Calculated properties

gas-phase DI channel e⁻ + GeF(NH2) → 2e⁻ + Ge(NH2)⁺ + F; r2SCAN-D4//ωB97X-D3(BJ) (remark: not checked against measurements); thermodynamic threshold energy at 0 K: 12.47 eV
the gas-phase ion-pair formation e⁻ + ZrCl2(NEtMe) → ZrCl(NEtMe)⁺ (rearranged) + Cl⁻ + e⁻; PBE0-D3(BJ)//ωB97X-D3(BJ) (remark: not checked against measurements); thermodynamic threshold energy at 0 K: 7.66 eV
gas-phase dissociative ionization e⁻ + i-C3F7I → CF3CFICF2 + F⁺ + 2 e⁻, parent molecule: heptafluoro-2-iodopropane; r2SCAN-D4//ωB97X-D3(BJ); thermodynamic threshold energy at 0 K: 22.49 eV
gas-phase dissociative electron attachment e⁻ + MnCp(OH) → MnCp + OH⁻; PBE0-D3(BJ)//ωB97X-D3(BJ) (remark: not checked against measurements); thermodynamic threshold energy at 0 K: 2.45 eV
the gas-phase ion-pair formation e⁻ + P(OMe)3 → P(OMe)2⁺ + OCH3⁻ + e⁻; PBE0-D3(BJ)//ωB97X-D3(BJ) (remark: not checked against measurements); thermodynamic threshold energy at 0 K: 8.91 eV
the gas-phase dissociative electron attachment e⁻ + NiCpF → NiF⁻ + Cp; ωB97M-V//ωB97X-D3(BJ) (remark: not checked against measurements; a ground state's spin is unsure; an electronic state is unsure); thermodynamic threshold energy at 0 K: 2.13 eV
gas-phase dissociative ionization e⁻ + AlMe2(NMe3) → AlMe2⁺ + NMe3 + 2 e⁻; CCSD(T)//ωB97X-D3(BJ) (remark: not checked against measurements); thermodynamic threshold energy at 0 K: 7.26 eV
the gas-phase dissociative electron attachment e⁻ + EtCp → C7H8⁻ (SMILES CCC1=CC=C[C]1) + H, parent molecule: ethylcyclopentadienyl radical; PBE0-D3(BJ)//ωB97X-D3(BJ) (remark: not checked against measurements); thermodynamic threshold energy at 0 K: 3.14 eV
the gas-phase ion-pair formation e⁻ + Ni(CNMe) → Ni⁺ + CNMe⁻ (as loosely held pieces) + e⁻, CNMe: methyl isocyanide; B2GP-PLYP-D3(BJ)//ωB97X-D3(BJ) (remark: not checked against measurements); thermodynamic threshold energy at 0 K: 10.43 eV
gas-phase dissociative ionization e⁻ + SiMeBr3 → SiBr3⁺ + CH3 + 2 e⁻; CCSD(T)//ωB97X-D3(BJ) (remark: not checked against measurements); thermodynamic threshold energy at 0 K: 11.43 eV
the gas-phase ion-pair formation e⁻ + CHF=CH → C2HF⁺ + H⁻ + e⁻, parent molecule: 2-fluorovinyl radical; PBE0-D3(BJ)//ωB97X-D3(BJ) (remark: not checked against measurements); thermodynamic threshold energy at 0 K: 12.53 eV
gas-phase dissociative electron attachment e⁻ + Al(tBu)3 → Al(tBu)2 + tBu⁻; r2SCAN-D4//ωB97X-D3(BJ) (remark: not checked against measurements); thermodynamic threshold energy at 0 K: 2.66 eV
the gas-phase dissociative electron attachment e⁻ + Y(SH)2 → Y(SH) + SH⁻; PBE0-D3(BJ)//ωB97X-D3(BJ) (remark: not checked against measurements); thermodynamic threshold energy at 0 K: 1.59 eV
the gas-phase dissociative electron attachment e⁻ + FeCp(OH) → FeCp⁻ + OH; ωB97M-V//ωB97X-D3(BJ) (remark: not checked against measurements); thermodynamic threshold energy at 0 K: 3.76 eV
N(OH)⁻ formation by electron attachment to gas-phase HONO with loss of a neutral oxygen atom, parent molecule: nitrous acid; ωB97M-V//ωB97X-D3(BJ) (remark: not checked against measurements); thermodynamic threshold energy at 0 K: 5.65 eV
gas-phase dissociative electron attachment e⁻ + ZrCpBr2 → ZrBr2 + Cp⁻; r2SCAN-D4//ωB97X-D3(BJ) (remark: not checked against measurements); thermodynamic threshold energy at 0 K: 2.90 eV